When tetragonal (P42/nmc) ZrO2 with Ga on 6.25% of the cation sites and Nb on 6.25% of the cation sites (stress-free, one quasi-random Zr28Ga2Nb2O64 cell) is calculated with LDA (remark: the same calculation in r2SCAN+rVV10 missed its lab check; the cell is held, and may deform if free), the mean static permittivity (at fixed strain) is 44.9, the lowest principal static permittivity (at fixed strain) is 19.6, the middle principal static permittivity (at fixed strain) is 52.4 and the highest principal static permittivity (at fixed strain) is 62.6.

We ran RPBE//r²SCAN+rVV10 on H2 adsorbed on a full inhibitor layer of trimethoxy(propyl)silane (bound by Si(nPr)(OMe)3 → SiC6H15O3* + ½ H2; 1.9 per nm²) on bare Ru(0001) surface (1.57 nm² cell) (remark: r2SCAN+rVV10 missed its lab check on layers' densities and losses; the adsorbed molecule has a nearly broken bond; the reference surface relaxed to a lower form) and found that its molecular adsorption energy (negative if bound) is 0.12 eV.

We ran detailed balance with unit sticking on rev-vdW-DF2 on adsorbed H2O on Cu(111) (remark: this method missed its lab check on binding energies) and found that its log10 of the desorption rate constant in s⁻¹ (200 °C) is 11.7, its log10 of the desorption rate constant in s⁻¹ (300 °C) is 12.1 and its log10 of the desorption rate constant in s⁻¹ (400 °C) is 12.3.

When the reaction MoCp2H2 → MoH(C5H5)2* + H* (MoCp2H2 = bis(cyclopentadienyl)dihydridomolybdenum) at a full inhibitor layer of (dimethylamino)trimethylsilane (bound by SiMe3(NMe2) → SiC5H14N* + ½ H2; 2.0 per nm²) on bare Mo(110) surface (1.54 nm² cell, gas at 10 Pa) is calculated with transition-state theory on r²SCAN+rVV10 (remark: not checked against measurements; from a constrained structure, not a true saddle; the inhibitors move aside, over an unknown barrier; the top may be a constrained point on the way into the layer; with estimated vibrations), the log10 of the prefactor of the reaction from the adsorbed state in s⁻¹ (250 °C) is 12.1 and the log10 of the rate constant of the reaction from the adsorbed state in s⁻¹ (250 °C) is 3.6.

When interstitial O at the asymmetric 35.4° grain boundary (1 -4 1)/(-11 -4 5) (Σ27) in fcc Rh (site ranked 2 of 146 from the most stable by a learned potential, 1.09 solute atoms per nm²) is calculated with r²SCAN + Landauer transport (remark: this method missed its lab check on pure metals' clean boundaries), the specific resistance added to the clean boundary's is 0.025 fΩ m², the specific resistance is 0.470 fΩ m², the mean electron reflection probability (incident from the (1 -4 1) grain) is 52.7 %, the mean electron reflection probability (incident from the (-11 -4 5) grain) is 52.3 % and the Landauer conductance per area is 1.118 ×10¹⁵ S/m².

When the reaction Cl* + H* → HCl(g) (recombinative desorption) with one atom from each of two neighbouring top atoms that aren't dimerised (SiH-Cl and SiH-H) on H-terminated Ge(001)-(2×1) with one monolayer of Si on top, bare only at the reaction site (2.56 nm² cell) is calculated with r²SCAN+rVV10, the zero-point correction to the activation barrier is -0.09 eV and the zero-point correction to the reaction energy (to the separated products) is -0.07 eV.

We ran r²SCAN+rVV10 on the reaction P-O + H2O → P-OH + H-O of one molecule with one P-O bond in PSG with a cation fraction P/(P + Si) of 1/9 (model Si32P4O74) (at one 1.56 Å bond picked for a low transition state, with the attacked P bonded to 4 O, and the leaving O to 1 P and 1 Si at an angle of 153° to the bond, at the transition state) (remark: the glass is a bond-switching model; other bonds change too; the highest of 2 saddles; the H passes by way of another atom; a higher saddle may lie on the way) and found that its distance from the attacked P to the leaving O is 2.33 Å, its distance from the attacked P to the molecule's O is 1.55 Å, its distance from the molecule's O to the transferred H is 3.17 Å and its distance from the leaving O to the transferred H is 1.68 Å.

When an O atom (neighbours Zn at 1.88 Å (which has 4 O), Zn at 2.01 Å (4 O), Zn at 2.09 Å (4 O), In at 2.20 Å (5 O)) in reduced-density amorphous InGaZnO4 (ρ = 5.24 g cm⁻³) (defect-free, quenched sample 3, 1 eV broadening, energy scale calibrated to ZnO's measured peak) is calculated with r²SCAN with half a core hole (remark: such values missed their lab check; a learned potential made the glass), the onset of the O K-edge absorption (where the cross-section reaches 0.25 Mb) is 531.67 eV, the centroid of the O K-edge absorption (over 528 to 548 eV) is 538.66 eV, the peak energy of the O K-edge absorption (1st of 2 peaks) is 536.3 eV and the peak energy of the O K-edge absorption (2nd of 2 peaks) is 540.4 eV.

When the reaction SiO* → O* + Si* on Si-terminated Mo5Si3(110) is calculated with harmonic transition-state theory on RPBE//rev-vdW-DF2, the log10 of the forward rate constant in s⁻¹ (200 °C) is 9.6, the log10 of the forward rate constant in s⁻¹ (300 °C) is 10.1, the log10 of the forward rate constant in s⁻¹ (400 °C) is 10.6, the log10 of the backward rate constant in s⁻¹ (300 °C, per site at unit coverages) is 7.8 and the log10 of the reaction probability per collision from the gas (300 °C) is 0.0.

We ran PBEsol on the (21-32)-twin boundary in WC-prototype TaN (remark: not checked against measurements) and found that its grain boundary energy is 3.460 J/m².

We ran r2SCAN on a free-standing (111) slab, 3.91 nm thick, of Al [Fm-3m, No. 225] (17 atomic layers) and found that its relaxed interlayer spacing (layers 1 and 2 from the top) is 2.320 Å, its relaxed interlayer spacing (layers 2 and 3 from the top) is 2.295 Å and its relaxed interlayer spacing (layers 3 and 4 from the top) is 2.309 Å.

When the isolated neutral Xe–La diatomic system (lowest electronic state found, spin-unrestricted) is calculated with scalar-relativistic LDA (remark: unlike r2SCAN's), the net number of unpaired spins (0.8 Å apart) is 1, the net number of unpaired spins (0.9 Å apart) is 1, the net number of unpaired spins (1.4 Å apart) is 1, the net number of unpaired spins (1.5 Å apart) is 3, the net number of unpaired spins (3 Å apart) is 1 and the net number of unpaired spins (3.25 Å apart) is 1.